* MgO [Fm-3m], Nb on Mg's site: DD-RSH-CAM dNN(Nb–O) at q = +3 1.97 angstrom, off-center displacement of Nb (charge state +3) 0.00 angstrom, dNN(Nb–O) at q = +2 1.99 angstrom, off-center displacement of Nb (charge state +2) 0.00 angstrom, dNN(Nb–O) at q = +1 2.11 angstrom, off-center displacement of Nb (charge state +1) 0.01 angstrom
* A-type lanthana, substitutional Nb impurity at the La site (Nb_{La}): DD-RSH-CAM (remark: this charge state isn't settled) dNN(Nb–O) at q = +3 1.85 angstrom, off-center displacement of Nb (charge state +3) 0.40 angstrom
* B-tantala [C2/c, no. 15], substitutional Nb impurity at the Ta site (Nb_{Ta}): DD-RSH-CAM (remark: this charge state isn't settled) dNN(Nb–O) at q = -2 1.94 angstrom, off-center displacement of Nb (charge state -2) 0.09 angstrom
* rhombohedral ZnInGaO4 (indium gallium zinc oxide) [R3m, no. 160], substitutional Nb impurity at the Ga site (Nb_{Ga}): hybrid DFT (HSE06) dNN(Nb–O) at q = +2 1.88 angstrom, off-center displacement of Nb (charge state +2) 0.01 angstrom
* rhombohedral Pb2ZrTiO6 (PZT 50/50) [R3m, no. 160], substitutional Nb impurity at the Ti site (Nb_{Ti}): hybrid DFT (HSE06) (remark: this charge state isn't settled) dNN(Nb–O) at q = +1 1.90 angstrom, off-center displacement of Nb (charge state +1) 0.04 angstrom, dNN(Nb–O) at q = 0 1.90 angstrom, off-center displacement of Nb (charge state 0) 0.04 angstrom
* monoclinic zirconium dioxide [P2_1/c, no. 14], substitutional Nb impurity at the Zr site (Nb_{Zr}): DD-RSH-CAM dNN(Nb–O) at q = +1 1.91 angstrom, off-center displacement of Nb (charge state +1) 0.04 angstrom, dNN(Nb–O) at q = 0 2.00 angstrom, off-center displacement of Nb (charge state 0) 0.03 angstrom, dNN(Nb–O) at q = -1 2.11 angstrom, off-center displacement of Nb (charge state -1) 0.05 angstrom